First-principles data

r2SCAN gives YRhSi in P4/nmm, #129 a reflectance (450 nm) of 45 %, a reflectance (550 nm) of 49 %, a reflectance (633 nm) of 50 % and a reflectance (650 nm) of 50 %.